Computed values

At the harmonic transition-state theory on optB88-vdW//rev-vdW-DF2 level, the surface reaction HCOOH(ads) → COOH(ads) + H(ads) on Cp-covered Ru(0001) (1.3 Cp nm⁻²) (A = 1.59 nm²) (remark: the same calculation in rev-vdW-DF2 missed its lab check on clean surfaces' barriers; any barrier to entering the layer is left out) shows a log10 γ (reaction probability per gas-phase collision with the surface, no blocking by the layer, 300 °C) of -0.1.

According to harmonic transition-state theory on r²SCAN+rVV10//rev-vdW-DF2, the reaction Mo(CH2CHCHCH2)3* → Mo(CH2CHCHCH2)2(CH2CHCHCH)* + H* on Mo(110) precovered with 9.1 NH per nm² (1.75 nm² cell) (remark: the same calculation in rev-vdW-DF2 missed its lab check on clean surfaces' barriers; the layer has a lower arrangement that the search missed; the barrier may be too low, as DFT didn't follow the whole path; any barrier to entering the layer is left out; may be too fast, as any rise to the separated fragments isn't counted) has a log10 γ (reaction probability per gas-phase collision with the surface, no blocking by the layer, 300 °C) of 0.0.

At the harmonic transition-state theory on optB88-vdW//rev-vdW-DF2 level, the reaction Rh(EtCp)(CO)2* → Rh(cyclo[C(CHCH3)CHCHCHCH])(CO)2* + H* on Rh(111) precovered with 7.6 CO per nm² (A = 1.57 nm²) (remark: the same calculation in rev-vdW-DF2 missed its lab check on clean surfaces' barriers; any barrier to entering the layer is left out; may be too fast, as any rise to the separated fragments isn't counted) shows a log10 γ (reaction probability per gas-phase collision with the surface, no blocking by the layer, 300 °C) of 0.0.

At the harmonic transition-state theory on RPBE//rev-vdW-DF2 level, the reaction Ir(EtCp)(chd)* → Ir(cyclo[C(CHCH3)CHCHCHCH])(chd)* + H* on Ir(111) precovered with 3.7 NH per nm² (1.61 nm² cell, chd: 1,3-cyclohexadiene) (remark: the layer has a lower arrangement that the search missed; the search may have missed a lower arrangement of the layer; any barrier to entering the layer is left out; may be too fast, as any rise to the separated fragments isn't counted) shows a log10 γ (reaction probability per gas-phase collision with the surface, no blocking by the layer, 300 °C) of -22.7.